Within PBE, PdNiBi2 (P-3m1) is found to have a density of states N(E) averaged over approximately E_F ± 0.2 eV of 0.607 states/eV per atom and a ⟨v_F⟩ of 6.420 10⁵ m/s.
Within LDA, a (10-10) film of CsY (about 8 Å thick, with K for the outermost Cs) is found to have a density of states N(E) averaged over approximately E_F ± 0.2 eV of 1.581 states/eV per atom.
Within PBEsol, the (110) surface of Heusler Co2MnGa (Fm-3m) (6.0 Å film) is found to have a density of states N(E) averaged over approximately E_F ± 0.2 eV of 0.962 states/eV per atom, a spin polarization near the Fermi level of 4.66 % and a largest local spin magnetic moment μ_spin of 3.090 μB.
Within PBEsol, the (010) surface of Pt2GeSi (P21/m) (7.3 Å film) is found to have a density of states N(E) averaged over approximately E_F ± 0.2 eV of 0.394 states/eV per atom.
MnCoSeTe (11-20) (P3m1) (8.0 Å film) was studied in PBE (remark: doubtful), where its density of states N(E) averaged over approximately E_F ± 0.2 eV equals 0.600 states/eV per atom, its spin polarization near the Fermi level equals 44.43 % and its largest local spin magnetic moment μ_spin equals 3.862 μB.
Within PBEsol+D3(BJ), GaAl3 (1 0 0) (P2_1/m) (19.9 Å film) is found to have a density of states N(E) averaged over approximately E_F ± 0.2 eV of 0.398 states/eV per atom.
strontium disilicide (I4_1/amd) was studied in vdW-DF-cx, where its density of states N(E) averaged over approximately E_F ± 0.2 eV equals 0.259 states/eV per atom.
Within AM05, a (110) film of Ca (about 14 Å thick, with Ba for the outermost Ca) is found to have a density of states N(E) averaged over approximately E_F ± 0.2 eV of 1.548 states/eV per atom.
Within PBE, TiNbGe2Si2 (1 0 0) (C2) (8.6 Å film) is found to have a density of states N(E) averaged over approximately E_F ± 0.2 eV of 0.542 states/eV per atom.
Within PBE, WC-type tungsten mononitride (11-20) (10.0 Å film) is found to have a density of states N(E) averaged over approximately E_F ± 0.2 eV of 0.454 states/eV per atom.
HfTiSi2 (0 1 0) (P2_1/m) (9.2 Å film) was studied in r²SCAN, where its density of states N(E) averaged over approximately E_F ± 0.2 eV equals 0.410 states/eV per atom.
Within PBE, hexagonal Mn3Ga (0001) (6.3 Å film) (remark: not the ground state; doubtful: the cells may be in different spin or electronic states, so their differences needn't come from the stated change) is found to have a density of states N(E) averaged over approximately E_F ± 0.2 eV of 1.017 states/eV per atom, a spin polarization near the Fermi level of -47.36 % and a largest local spin magnetic moment μ_spin of 2.587 μB.
Within rev-vdW-DF2, a sheet of 4H-NbSe2 (P-6m2) (2 layers) is found to have a density of states N(E) averaged over approximately E_F ± 0.2 eV of 0.864 states/eV per atom.
WC-type niobium(III) nitride was studied in PBEsol, where its density of states N(E) averaged over approximately E_F ± 0.2 eV equals 0.117 states/eV per atom.
Within LDA, CaHfPt2 (0 1 0) (Amm2) (6.8 Å film) is found to have a density of states N(E) averaged over approximately E_F ± 0.2 eV of 0.718 states/eV per atom.
full-Heusler VFe2Al (1 1 0) (8.0 Å film) was studied in RPBE (remark: doubtful), where its density of states N(E) averaged over approximately E_F ± 0.2 eV equals 0.965 states/eV per atom.
A thin film exposing the (10-10) face of AuCuSn2 (about 7 Å thick) was studied in PBEsol, where its density of states N(E) averaged over approximately E_F ± 0.2 eV equals 0.526 states/eV per atom.
Within revPBE, rock-salt hafnium(III) nitride (0 0 1) (11.3 Å film) is found to have a density of states N(E) averaged over approximately E_F ± 0.2 eV of 0.325 states/eV per atom.
Within WC, titanium(III) nitride (1 1 0) (4.5 Å film) is found to have a density of states N(E) averaged over approximately E_F ± 0.2 eV of 0.554 states/eV per atom.
Within PBE, trigonal iridium ditelluride (10-10) (10.2 Å film) is found to have a density of states N(E) averaged over approximately E_F ± 0.2 eV of 0.523 states/eV per atom.
C40 niobium disilicide (0001) (P6_422) (4.4 Å film) was studied in PBEsol, where its density of states N(E) averaged over approximately E_F ± 0.2 eV equals 0.563 states/eV per atom.
Within optB88-vdW, the (100) surface of orthorhombic PtSi (Pnma) (5.6 Å film) is found to have a density of states N(E) averaged over approximately E_F ± 0.2 eV of 0.543 states/eV per atom.
Within PBE, the (111) surface of Mg3Cd (Pm-3m) (12.7 Å film) is found to have a density of states N(E) averaged over approximately E_F ± 0.2 eV of 0.466 states/eV per atom.
Within PBEsol, HfZrN2 (11-20) (P-6m2) (4.7 Å film) is found to have a density of states N(E) averaged over approximately E_F ± 0.2 eV of 0.651 states/eV per atom.
Within LDA, HfZrTiSe6 (P312) (remark: doubtful) is found to have a density of states N(E) averaged over approximately E_F ± 0.2 eV of 0.191 states/eV per atom.
Within PBE, a (111) film of TiH2 (about 10 Å thick, with Br for the outermost H) is found to have a density of states N(E) averaged over approximately E_F ± 0.2 eV of 0.480 states/eV per atom.
The (010) surface of TaNbAsP (Imm2) (6.8 Å film) was studied in PBEsol, where its density of states N(E) averaged over approximately E_F ± 0.2 eV equals 0.595 states/eV per atom.
Zintl phase sodium thallide (0 0 1) (11.2 Å film) was studied in WC (remark: doubtful), where its density of states N(E) averaged over approximately E_F ± 0.2 eV equals 0.432 states/eV per atom.
In6Al (1 0 0) (C2/m) (17.5 Å film) was studied in rev-vdW-DF2, where its density of states N(E) averaged over approximately E_F ± 0.2 eV equals 0.490 states/eV per atom.
α-Sr2VO4 (0 0 1) (I4/mmm) (18.8 Å film) was studied in r2SCAN+rVV10, where its density of states N(E) averaged over approximately E_F ± 0.2 eV equals 0.313 states/eV per atom, its spin polarization near the Fermi level equals 96.51 % and its largest local spin magnetic moment μ_spin equals 0.805 μB.
Within SCAN, PtPdGeSi (1 0 0) (Pmn2_1) (7.2 Å film) is found to have a density of states N(E) averaged over approximately E_F ± 0.2 eV of 0.372 states/eV per atom.
YScPb (1 0 0) (I4/mmm) (4.5 Å film) was studied in r²SCAN, where its density of states N(E) averaged over approximately E_F ± 0.2 eV equals 1.491 states/eV per atom.